Calculated properties

Formula & Theory & Hf-N separation at the saddle point for the dissociating bond [Å] & Imaginary frequency of the transition state (magnitude, rigid slab) [cm^-1] & Transition-state net Bader charge of the adsorbate [e] & ZPE correction to E$_a$,fwd [eV] \\
\hline
reaction Hf(HN(CH3)2)Cp(NH)* → HfCp(NH)* + HN(CH3)2* on Hf/N-terminated HfN(100) & rev-vdW-DF2 & 2.85 & 92 & -0.31 & 0.00 \\